Task: estimate the r²SCAN+rVV10 result for TlAgThCl6 (space group P-31c).
Answer: volume per atom 32 Å³ per atom

Q: What does r²SCAN give for SnIn$_{3}$Au$_{4}$ (space group Pmm2, #25)?
A: The average partial charge on gold by Bader partitioning is -0.76 e, the average partial charge on indium by Bader partitioning is 0.76 e and the average partial charge on tin by Bader partitioning is 0.73 e.